Formula  Symmetry  System  Method  Remark  Result
aluminum nitride  -  pair made of Mg at the Al position and Be at the Al position, charge -1, spin 1/2, about Cs symmetry, nucleus: N with 4 Al at 1.88 to 1.90 Å, 2.92 Å from the atom with the most spin, mean of 2 alike  DD-PBE0 on HSE06 geometries  the sign means little, as η is near 1  e²Qq/h (¹⁴N) 0.13 MHz
gaseous SeMeCl  -  name: chloro(methyl)selenium  binary-encounter-Bethe (BEB) theory on G0W0 levels//ωB97X-D3(BJ)  not checked against measurements  10 eV total electron ionisation (EI) cross-section 0.254 Å²; 12 eV total electron ionisation (EI) cross-section 0.796 Å²; 15 eV total electron ionisation (EI) cross-section 2.23 Å²; 20 eV total electron ionisation (EI) cross-section 4.90 Å²; 30 eV total electron ionisation (EI) cross-section 8.40 Å²; 50 eV total electron ionisation (EI) cross-section 10.9 Å²
the reaction CH3CH2CH2* → CH3CH2CH* + H* on Al-terminated D023-ZrAl3(110)  -  -  RPBE//rev-vdW-DF2  not checked against measurements  reaction energy with each species adsorbed separately -0.04 eV
formation of Al(CH3CH(CH2)CH3)* and (Cp)* from Al(CH3CH(CH2)CH3)(Cp)* on RuAl(110) with a terminating layer of Al and Ru atoms  -  -  harmonic transition-state theory on rev-vdW-DF2  this method missed its lab check on barriers; an adsorbate's ring lies on the surface, and has nearly left its metal  log10 of the rate constant of the forward reaction in s⁻¹ at 200 °C 11.9; log10 of the rate constant of the forward reaction in s⁻¹ at 300 °C 12.2; log10 of the rate constant of the forward reaction in s⁻¹ at 400 °C 12.3
2H-MoTe2 (P63/mmc) substitutionally doped with antimony to 5.4×10²⁰ cm⁻³ (2.08% of the tellurium sites)  -  bulk layered crystal, periodic array of neutral dopants, at the undoped r2SCAN+rVV10 lattice, no spin-orbit coupling  TASK on r2SCAN+rVV10 geometries  not checked against measurements  E_VBM − EF (pristine host, rigid bands, equal hole concentration) 0.131 eV; rigid-band density of states at the Fermi level of the undoped host at the same hole concentration 7.9e+21 per eV per cm³
GaN(0001) covered with ¾ F per top-layer Ga  -  recoil ejection of Ga from the surface, kick along the outward normal to the Ga atom, which has 3 Ga-N and 2 Ga-F bonds to the surface and lies 1.78 Å below the highest atom, 1.05 nm² cell at 0 K, one trajectory after a recoil of 15.05 eV  r2SCAN molecular dynamics  -  spin moment inside the atomic spheres of the gallium at 8.36 fs 0.00 μ_B; spin moment inside the atomic spheres of the gallium at 17.52 fs 0.00 μ_B; spin moment inside the atomic spheres of the gallium at 26.14 fs 0.32 μ_B; spin moment inside the atomic spheres of the gallium at 37.35 fs 0.32 μ_B; spin moment inside the atomic spheres of the gallium at 49.13 fs 0.07 μ_B; spin moment inside the atomic spheres of the gallium at 59.23 fs 0.00 μ_B
gaseous Y(iPr-fmd)3  -  name: tris(N,N'-diisopropylformamidinato)yttrium  ωB97X-D3(BJ)  -  q_Hirshfeld(Y) 0.64 e; Hirshfeld charge on each N,N'-diisopropylformamidinato ligand -0.21 e
a-HfO2 with OH coverage of 6.7 nm⁻²  -  Cl atom (in Cl3Zr; bonded to Zr, and to Hf of the surface) of the adsorbed product of the step O-H* + ZrCl4 → O-ZrCl3* + HCl, coverage 0.84 per nm²  r2SCAN+rVV10  one small patch, and a learned potential made the glass; the product may have lower forms  Cl-Zr bond distance 2.50 Å; adsorbate–substrate bond distance d(Cl–Hf) 2.86 Å; height above the topmost non-hydrogen atom of the adsorbate-free surface -0.6 Å
alpha-quartz silica  P3_221  pair made of P at the Si position and C at the O position, net spin 1 μB at charge 0 and 0 μB at charge -1  DD-r2SCAN  such values missed their lab check  emission bandwidth at 0 K for electron capture by a center of charge 0 0.69 eV; spectral width of the emission at T = 0 K (h⁺ capture, initial q = -1) 0.70 eV
gallium arsenide  -  pair made of a Ga-on-As antisite and B at the Ga position, charge +1, spin 1/2, about Cs symmetry, nucleus: Ga with 4 As at 2.45 to 2.47 Å, 6.24 Å from the atom with the most spin, mean of 2 alike  PBEsol on HSE06 geometries  probably depends on the cell's size  Voronoi spin population of the atom 0.017 electrons
reaction MoCl4(g) + 6 Si2Cl6(g) → MoSi2(s) + 10 SiCl4(g)  -  -  ωB97M-V with measured sublimation enthalpies and rev-vdW-DF2's formation energy of the solid  this method missed its lab check  reaction enthalpy ΔH at T = 298 K -6.28 eV
magnesium oxide  -  pair made of Ti at the Mg position and Na at the Mg position, charge 0, spin 1/2, about Cs symmetry, nucleus: Mg with 6 O at 2.08 to 2.13 Å, 2.98 Å from the atom with the most spin, mean of 2 alike  PBEsol on HSE06 geometries  -  ²⁵Mg NQCC -1.55 MHz; Voronoi spin population of the atom 0.004 electrons